Zr3Sn (space group Pm-3m), (111) surface, 7.6 Å film
functional: r2SCAN+SOC
density of electronic states g(E) within roughly 0.2 eV on either side of the Fermi level: 1.315 states/eV per atom

Nb3In (space group P4/mmm), (110) slab, film thickness 7.2 Å
functional: HSE12s
density of electronic states g(E) within roughly 0.2 eV on either side of the Fermi level: 0.753 states/eV per atom